crystal; space group; method; remark; enthalpy of mixing ΔH_mix from the P3̄m1 end members Ba₃SrNb₂O₉ and Ba₃SrTa₂O₉ [meV/atom]
trigonal Ba₃SrTaNbO₉; P3m1, no. 156; vdW-DF-C09; doubtful: it includes the strain energy of another functional's geometry; 0.045